{"formula": "NaTiS₂ (sodium titanium disulfide)", "sg": "P-3m1", "xc": "HSE", "remark": "doubtful: a missing or small moment may come from starting with too little spin, or none", "DOS near E_F (about ±0.2 eV) [states/eV per atom]": 0.463, "average Fermi velocity [10⁵ m/s]": 4.182}
{"formula": "Ti₂TaC", "sg": "Cmmm", "xc": "r²SCAN", "DOS near E_F (about ±0.2 eV) [states/eV per atom]": 0.692, "average Fermi velocity [10⁵ m/s]": 2.714}
{"formula": "Pd₂CoTi₃Ge₃", "sg": "Amm2", "case": "biaxial ε_∥ = -0.5%, (001) plane", "xc": "r²SCAN", "DOS near E_F (about ±0.2 eV) [states/eV per atom]": 0.754, "strain energy [meV atom⁻¹]": 0.674, "average in-plane stress (tensile positive) [GPa]": -1.285}
{"formula": "RhFeMnGe", "sg": "F-43m", "xc": "r²SCAN", "DOS near E_F (about ±0.2 eV) [states/eV per atom]": 0.654, "average Fermi velocity [10⁵ m/s]": 2.101, "electron spin polarization in an energy window around E_F [%]": 63.27, "Hill shear modulus [GPa]": 75.24, "aggregate Young's modulus Y (VRH) [GPa]": 190.7, "elastic stiffness constant C11 [GPa]": 189.0}
{"formula": "Pd4In", "sg": "Imma", "xc": "HSE", "DOS near E_F (about ±0.2 eV) [states/eV per atom]": 0.424}
{"formula": "CrPt", "sg": "Pmma", "case": "on the lattice of VPt", "xc": "LDA", "DOS near E_F (about ±0.2 eV) [states/eV per atom]": 1.031, "average Fermi velocity [10⁵ m/s]": 2.605}
{"formula": "Zr₄AsSe₅", "sg": "C2/m", "case": "biaxial ε_∥ = -1.2%, (001) plane", "xc": "LDA", "DOS near E_F (about ±0.2 eV) [states/eV per atom]": 0.406}
{"formula": "Co₃FeB₄", "sg": "Pm", "case": "uniaxial [010] strain of -0.75%", "xc": "GGA-PBEsol", "DOS near E_F (about ±0.2 eV) [states/eV per atom]": 0.538, "electron spin polarization in an energy window around E_F [%]": -43.47, "highest spin magnetic moment among all atomic sites [μB]": 0.832, "strain energy [meV atom⁻¹]": 0.410, "uniaxial stress σ (positive in tension) [GPa]": -2.465}
{"formula": "MnSeTe", "sg": "P3m1", "xc": "GGA-PBEsol", "DOS near E_F (about ±0.2 eV) [states/eV per atom]": 0.396, "average Fermi velocity [10⁵ m/s]": 4.856, "electron spin polarization in an energy window around E_F [%]": 63.25, "highest spin magnetic moment among all atomic sites [μB]": 3.646}
{"formula": "MnZn2InN", "sg": "P4/mmm", "xc": "MS-B86bl", "DOS near E_F (about ±0.2 eV) [states/eV per atom]": 0.402, "electron spin polarization in an energy window around E_F [%]": 11.20, "highest spin magnetic moment among all atomic sites [μB]": 3.527}
{"formula": "Al₆W₂Nb", "sg": "C222", "case": "at 6 GPa", "xc": "LDA", "DOS near E_F (about ±0.2 eV) [states/eV per atom]": 0.755}
{"formula": "Ta2AlC MAX phase", "sg": "P63/mmc", "case": "at 5 GPa", "xc": "r²SCAN+SOC", "DOS near E_F (about ±0.2 eV) [states/eV per atom]": 0.317}
{"formula": "Hg₄Sr₂Ba", "sg": "Immm", "case": "-4.5% (001) biaxial strain, out-of-plane dimension fixed", "xc": "HSE", "DOS near E_F (about ±0.2 eV) [states/eV per atom]": 0.618, "strain energy [meV atom⁻¹]": 26.75, "average in-plane stress (tensile positive) [GPa]": -3.118}
{"formula": "GaPd₄Pt₄", "sg": "I4/mmm", "case": "with the lattice vectors of Pt₄Ni₄Ga", "xc": "HSE", "DOS near E_F (about ±0.2 eV) [states/eV per atom]": 0.685}
{"formula": "ReUB₃", "sg": "P6₃/mmc", "case": "uniaxial [11-20] strain of +0.8%", "xc": "r²SCAN", "DOS near E_F (about ±0.2 eV) [states/eV per atom]": 0.674, "strain energy [meV atom⁻¹]": 1.240, "uniaxial stress σ (positive in tension) [GPa]": 4.072}
{"formula": "NbRu4Ge3", "sg": "I4/mmm", "xc": "GGA-PBEsol", "DOS near E_F (about ±0.2 eV) [states/eV per atom]": 0.859}
{"formula": "Hf2CoCu3Al2", "sg": "P3m1", "xc": "HISS", "DOS near E_F (about ±0.2 eV) [states/eV per atom]": 0.377}
{"formula": "C40 tantalum disilicide", "sg": "P6₄22", "case": "uniaxial [11-20] strain of +2%", "xc": "LDA (VWN)", "DOS near E_F (about ±0.2 eV) [states/eV per atom]": 0.349}
{"formula": "AlInTe₂", "sg": "R-3m", "xc": "TASK", "DOS near E_F (about ±0.2 eV) [states/eV per atom]": 0.086}
{"formula": "A15 Nb3Sn", "sg": "Pm-3n", "xc": "LDA", "DOS near E_F (about ±0.2 eV) [states/eV per atom]": 1.504}
{"formula": "CuMgSe₂", "sg": "P-6m2", "xc": "LDA", "DOS near E_F (about ±0.2 eV) [states/eV per atom]": 0.422, "average Fermi velocity [10⁵ m/s]": 3.929}
{"formula": "Pb₂PdLa", "sg": "Cmcm", "xc": "vdW-DF", "DOS near E_F (about ±0.2 eV) [states/eV per atom]": 0.469}
{"formula": "Sn₆AuNi", "sg": "R-3", "xc": "r²SCAN-L", "DOS near E_F (about ±0.2 eV) [states/eV per atom]": 0.429}
{"formula": "Pt₄CaSrSb₄", "sg": "P4mm", "case": "biaxial ε_∥ = +4.5%, (001) plane", "xc": "r²SCAN", "remark": "doubtful", "DOS near E_F (about ±0.2 eV) [states/eV per atom]": 0.504, "strain energy [meV atom⁻¹]": 22.81}